DFT results

| Compound | Space group | System | Method | Remark | Result |
|---|---|---|---|---|---|
| wurtzite gallium(III) nitride | - | Zr at the Ga position, charge +1, no free-carrier scattering, 1e20 defects/cm³ | r2SCAN + T-matrix and Boltzmann transport | this method missed its lab check on dopants that give free carriers; the defect's scattering is probably a little low | average inverse phonon lifetime due to defects at 1 THz 0.095 ns⁻¹; average inverse phonon lifetime due to defects at 1.5 THz 0.51 ns⁻¹; average inverse phonon lifetime due to defects at 2 THz 1.8 ns⁻¹; average inverse phonon lifetime due to defects at 3 THz 16 ns⁻¹; average inverse phonon lifetime due to defects at 4 THz 59 ns⁻¹; average inverse phonon lifetime due to defects at 6 THz 19 ns⁻¹ |
| silanol-terminated SiO₂ (α-cristobalite, (101) face) with 4.9 single ≡Si–OH sites per nm² | - | O atom (in C2H7O3Si; bonded to C and Si; one of 2 alike) of the adsorbed product of the step O-Si(nPr)(OMe)2* + H2O → O-Si(OH)(OMe)2* + C3H8 (earlier: Si(nPr)(OMe)3 binds at O-H and loses OMe as MeOH), coverage 0.61 per nm² | PBEsol ΔSCF on r2SCAN+rVV10 geometries | its lab check passed, but had no case like this; the product may have lower forms | O 1s core-electron binding energy (CEBE) from the adsorbate-free substrate's vacuum level on a scale anchored to one measured line 538.29 eV; oxygen 1s core-electron binding energy shift (ΔCEBE) from the same level in the substrate 0.35 eV |
| the gas-phase dissociation Si(NMe2)2(OiPr)⁻ → Si(NMe2)(OiPr) + NMe2⁻ | - | - | ωB97M-V//ωB97X-D3(BJ) | not checked against measurements | E_diss at 0 K 2.55 eV |
| adsorbate-free Ru (0001) facet | - | N atom (bonded to 2 C, and to Ru of the surface) of intact adsorbed pyridine, coverage 0.99 per nm² | r2SCAN ΔSCF on r2SCAN+rVV10 geometries | not checked against measurements | core-level N 1s binding-energy shift (relative to N bonded to 2 C in gaseous pyridine, after adding the adsorbate-free surface's work function) -1.42 eV; initial-state part of the N 1s shift (relative to N bonded to 2 C in gaseous pyridine, after adding the adsorbate-free surface's work function) 1.78 eV; final-state (screening) part of the N 1s shift (relative to N bonded to 2 C in gaseous pyridine, after adding the adsorbate-free surface's work function) -3.20 eV |
| bond scission in MoO₂(NH₂)Cl₂* to give MoO₂Cl₂* and NH₂* on a β-Mo₂N(001) slab terminated by Mo and N atoms | - | - | rev-vdW-DF2 | this method puts whole depositions too far uphill | ΔE_rxn (species adsorbed separately) -0.73 eV |
| diffusion of the Al self-interstitial along the metastable form of the Σ5 (310)[001] symmetric tilt grain boundary in θ-CuAl2 | - | - | RPBE | not checked against measurements; metastable, as the host can rebuild around the defect; the defect's lowest form includes an antisite, and might come apart | ΔE_seg (reference: same defect in bulk CuAl₂, negative = segregation favored) -1.15 eV |
| Y-doped, O-deficient tetragonal ZrO₂ (P42/nmc) with Y on 12.5% of cation sites and compensating vacancies on 3.12% of O sites | - | clamped to the polar phase's (111) plane at +2% biaxial strain, in its own lowest orientation, one quasi-random Zr28Y4O62 cell | r2SCAN meta-GGA | not checked against measurements; the tetragonal cell is distorted, and is tetragonal only on average | mean electronic dielectric constant 4.87 |
| polar orthorhombic (Pca21) HfO₂ with Ca on 3.12% of the cation sites and compensating vacancies on 1.56% of the O sites | - | (111) film at 0% biaxial strain, one quasi-random Hf31CaO63 cell, uniform polarization reversal with oxygen crossing the cation planes, through Pbcm | DFT-LDA | the same calculation in r2SCAN+rVV10 missed its lab check; real films switch at far lower fields | ideal coercive field from the steepest point of the switching energy profile, forward 21.7 MV/cm; intrinsic coercive field from the maximum slope of the switching path, backward 20.0 MV/cm |
| gas-phase dissociative electron attachment e⁻ + GeH2MeCl → GeHMeCl + H⁻ | - | - | ωB97M-V//ωB97X-D3(BJ) | not checked against measurements | thermodynamic threshold energy at 0 K 2.73 eV |
| single Co adatom on free-standing monolayer h-BN containing a B monovacancy with its 3 edge atoms substituted by O | - | - | r2SCAN+rVV10 | this method missed its lab check | depth of the deepest binding site below the free-atom energy (positive if bound) 0.95 eV; energy of the transition state for crossing the sheet, with the free atom as zero 1.10 eV; adsorption energy at the most stable site relative to bulk Co, negative if more stable than the bulk 3.94 eV; energy relative to bulk Co at the transition state for passing through 5.99 eV; ΔE_min (ref. adatom on pristine sheet) -0.19 eV; ETS for penetration vs. adatom on the pristine sheet 1.85 eV |
| Hf₀.₅Zr₀.₅O₂ (Pca2₁) | - | (111) film at -3% biaxial strain, one quasi-random Hf16Zr16O64 cell, single domain, axis 1 the long one and 3 along the polarization as counted from fluorite | r2SCAN+rVV10 | not checked against measurements | elastic modulus C44 97 GPa; elastic modulus C55 107 GPa; elastic modulus C66 147 GPa |
| Si at the Σ5 (001) twist GB in fcc Cu | - | most stable site, one solute atom per 0.64 nm² | r2SCAN meta-GGA | - | nearest Cu neighbour distance from the Si solute 2.32 Å; q_Bader of the Si solute 0.16 e; Voronoi volume of the Si solute 11.7 Å3 |
| dissociation of SiHBr₃* into SiBr₃* and H* on the Si-terminated TiSi(210) surface (lattice parameters b < c < a) | - | - | rev-vdW-DF2 | not checked against measurements | ΔE_rxn (species adsorbed separately) -0.40 eV |
| a-InGaZnO₄ (cooling rate 3 K/ps) | - | Ga atom (with a share of the trapped electrons; neighbours O at 1.85, 1.91 and 1.95 Å; nearest metal Ga at 2.37 Å; 1.92 Å from the defect) at an O vacancy (charge 0; the missing O was bonded to 3 Ga; nearest metals Ga at 1.7 Å, Ga at 1.9 Å, Ga at 2.4 Å, Ga at 2.8 Å and Zn at 3.3 Å) | HSE06 ΔSCF on r2SCAN geometries | not checked against measurements; a learned potential made the glass | Ga 2p core-level binding energy shift relative to the Ga average in the defect-free film -0.18 eV |
| Mo(110) with one threefold-site O atom per two top-layer Mo atoms (2×1 periodicity) | - | reacted MoF6 (split into F4Mo (on Mo and O) and 2 × F (on Mo)), coverage 0.89 per nm² | r2SCAN on r2SCAN+rVV10 geometries | other products may be lower | work function of the adsorbate-covered surface 6.08 eV |
| (101) surface of tetragonal (P42/nmc) ZrO2 | - | indexed on the primitive cell, bare, lowest termination found | r2SCAN+rVV10 | not checked against measurements | surface energy 1.46 J/m² |
| adsorbate-free Al (111) facet | - | N atom (bonded to 2 H and C, and to Al of the surface) of intact adsorbed aniline, coverage 0.91 per nm² | RPBE ΔSCF on r2SCAN+rVV10 geometries | not checked against measurements | core-level N 1s binding-energy shift (relative to N bonded to 2 H and C in gaseous aniline, after adding the adsorbate-free surface's work function) -0.47 eV |
| diamond cubic elemental silicon | Fd3̄m | F–Ge defect pair (Fᵢ–Ge_Si), charge +1, atom: F with 2 Si at 1.75 Å, part of the defect | r2SCAN ΔSCF | such values missed their lab check, which had only other elements; one k-point can split like atoms by about 0.3 eV | F 1s core-level binding energy shift relative to interstitial F in charge state +1 0.01 eV; initial-state contribution to the F 1s core-level shift relative to interstitial F in charge state +1 0.01 eV; final-state contribution to the F 1s core-level shift relative to interstitial F in charge state +1 0.00 eV |
| Sc-substituted wurtzite AlN (50% cation-site substitution) | - | (0001) film at -1% biaxial strain, one quasi-random Al24Sc24N48 cell, uniform polarization reversal through the layered hexagonal structure | r2SCAN meta-GGA | not checked against measurements | energy barrier for polarization reversal 151.7 meV per formula unit; E_reversed − E_initial (dopants fixed in place) 2.6 meV per formula unit |
| zinc-blende SiGe | F-43m | interstitial vanadium (V, which isn't a vacancy), an ordered alloy, in its lowest form at each charge | r2SCAN meta-GGA | not checked against measurements | elastic dipole P at charge +2, Fermi level at the valence band maximum, with Pij = P δij (positive for expansion of the host) 5.5 eV |
| adsorbate-free Co (0001) facet | - | Cl atom (in Cl2Si; bonded to Si, and to Co of the surface) of reacted Si2Cl6 (split into Cl3Si2 (on Co) and 3 × Cl (on Co)), coverage 1.19 per nm² | r2SCAN+rVV10 | other products may be lower | bond length d(Cl-Si) 2.14 Å; adsorbate–surface Cl–Co bond length 2.58 Å; vertical distance above the highest heavy atom of the adsorbate-free surface 2.6 Å |
| a (001) superlattice of rutile TiO2 and SnO2 | - | 3 and 1 cation planes in turn, stress-free, space group Imma, the ideal rutile cell's axes a ≤ b, single domain at 0 K and fixed strain | DFT-LDA | the same calculation in r2SCAN+rVV10 missed its lab check; undoped rutile TiO2 comes out much too soft | finite-field dielectric constant along the stacking direction between ±1 MV/cm 137; ΔP⊥ at an out-of-plane field of 1 MV/cm 12.03 μC cm⁻²; volumetric energy density on charging to 1 MV cm⁻¹ perpendicular to the layer planes 5.70 J/cm³ |
| the aqueous cleavage of the Si-O bond of SiH(OH)2-OSiH3 (a cluster model of hydrogen silsesquioxane) by water (helped by H3PO4) | - | 3 further explicit waters, etchant at 1 mol/L, associative path | ωB97M-V/SMD//B3LYP-D4 | this method missed its lab check | electronic energy of the post-reaction complex with respect to the separated reactants -29.3 kJ mol⁻¹ |
| short-circuited ZrN(111)/GaN(0001)/ZrN(111) capacitor with a wurtzite film and Zr-terminated electrodes | - | 8 cation planes thick, rock-salt ZrN strained to fit the film, abrupt single-domain model | LDA on r2SCAN+rVV10 geometries | not checked against measurements; carriers spilled into the film in r2SCAN+rVV10, so barriers and fields reflect a pinned band edge, not the interface | internal electric field along the film normal (positive along the polarization) 8.2 MV/cm |
| Mg substituting for one Nb atom at a depth of 1.2 Å in Si-terminated NbSi₂(101̄2) | - | - | rev-vdW-DF2 | this method missed its lab check on pure metals | substitution energy E_sub (Mg on the Nb site, elemental solid reference states) 0.97 eV; seg. energy (ref. like site at depth 4.1 Å, negative favors this site) -1.85 eV |
| amorphous In-Ga-Zn-O (In:Ga:Zn = 5:1:3) | - | O atom (bonded to 3 In and 1 Zn; 3.22 Å from the defect) at interstitial H (charge +1; as a hydroxyl; nearest metals Zn at 2.3 Å, In at 2.6 Å, In at 2.7 Å, In at 2.8 Å and In at 2.9 Å) | LAK on r2SCAN geometries | such values missed their lab check; a learned potential made the glass | NQCC C_Q for ¹⁷O 2.94 MHz |
| hydroxylated α-Al₂O₃(0001) surface with 15.3 bridging OH groups per nm² | - | ordered monolayer of the silanetriol C11H26O4Si (O-H* + R-Si(OH)3 → O-Si(OH)2R* + H2O, R = 11-hydroxyundecyl), 3.41 molecules per nm², 2 per cell | optB88-vdW on rev-vdW-DF2 geometries | this kind of calculation missed its lab check; such changes were mostly too negative; the silanes aren't cross-linked | coating-induced vacuum level shift without band bending 1.79 eV |
| an isolated pair of neutral Sn and Tl atoms | - | lowest electronic state found, classical scattering by the repulsive part of the potential, by centre-of-mass energy | scalar-relativistic PBE0 | not checked against measurements | σMT(E = 100 eV) 5.87 Å²; σMT(E = 300 eV) 3.90 Å²; σMT(E = 1000 eV) 2.26 Å²; σMT(E = 3000 eV) 1.27 Å² |
| clean Cu(100) vs. a-Si₃N₄, σ(NH₂) = 4.3 nm⁻², σ(NH) = 4.3 nm⁻² | - | initial uptake of MoF6 with no inhibitor, precursor at 10 Pa | transition-state theory on optB88-vdW//r2SCAN+rVV10 (no better than guessing on published processes) | r2SCAN+rVV10 missed its lab check on sticking probabilities; first steps on ideal surfaces, not a film's selectivity; one patch of a glass that a learned potential made; the limits are for a further step that takes 1 s or no time; the slab has a lower form; this approach missed its lab check on selectivity; uptake on Cu(100) may be too high | lower bound on the orders of magnitude by which uptake is faster on Cu(100) than on Si₃N₄ at 250 °C -9.8; lower bound on the orders of magnitude by which uptake is faster on Cu(100) than on Si₃N₄ at 400 °C -9.5; lower bound on the orders of magnitude by which uptake is faster on Cu(100) than on Si₃N₄ at 550 °C -10.5; orders of magnitude by which uptake on Cu(100) is faster than on Si₃N₄ at 250 °C, upper limit 0.5; orders of magnitude by which uptake on Cu(100) is faster than on Si₃N₄ at 400 °C, upper limit -0.6; orders of magnitude by which uptake on Cu(100) is faster than on Si₃N₄ at 550 °C, upper limit -0.2 |
| an O vacancy in amorphous In-Zn oxide (In:Zn = 1:5) | - | 150-atom sample no. 1 | HSE06 + transition-state theory with r2SCAN prefactors | a learned potential made the glass; not checked against measurements; corrected for the glass's own relaxation | log10 D_eff [cm²/s] (T = 100 °C, EF = CBM, trapping at q = 0) -16.2; log10 D_eff [cm²/s] (T = 200 °C, EF = CBM, trapping at q = 0) -13.0; log10 D_eff [cm²/s] (T = 300 °C, EF = CBM, trapping at q = 0) -10.8; log10 D_eff [cm²/s] (T = 400 °C, EF = CBM, trapping at q = 0) -9.2 |
| gaseous Mo(PF3)3 | - | name: tris(trifluorophosphine)molybdenum | binary-encounter-Bethe (BEB) theory on Hartree-Fock orbitals with an ωB97M-V threshold | not checked against measurements; Hartree-Fock's electronic state may differ from DFT's | total electron impact ionisation cross-section at 10 eV 0.408 Å²; total electron impact ionisation cross-section at 12 eV 1.25 Å²; total electron impact ionisation cross-section at 15 eV 2.46 Å²; total electron impact ionisation cross-section at 20 eV 4.73 Å²; total electron impact ionisation cross-section at 30 eV 10.6 Å²; total electron impact ionisation cross-section at 50 eV 16.8 Å² |
| amorphous HfO₂ surface bearing 6.7 OH groups per nm² | - | reaction O-H* + HfCl4 → O-HfCl3* + HCl at a full inhibitor layer of butylamine (bound by BuNH2 + OH* → C4H10N* + H2O; 4.2 per nm²), less one molecule per cell,, 1.19 nm² cell | rev-vdW-DF2//r2SCAN+rVV10 | not checked against measurements; one patch of a glass that a learned potential made; the separated products may be too high | overall reaction energy, separated reactants to separated products -0.83 eV |